A surface N atom (bonded to 3 Al, and to Hf of the adsorbate; 0.2 Å above the adsorbate-free surface's top heavy atom; one of 2 alike) beside reacted HfCp(NMe2)3 (split into C9H17HfN2 (on Al and N) and C2H6N (on Al)) on clean AlN(10-10) (adsorbate coverage of 0.59 per nm²) was studied in r2SCAN+rVV10 (remark: other products may be lower), where its min. N-Al bond distance equals 1.86 Å, its maximum N–Al bond length equals 1.97 Å and its bond length between surface N and adsorbate Hf equals 2.23 Å.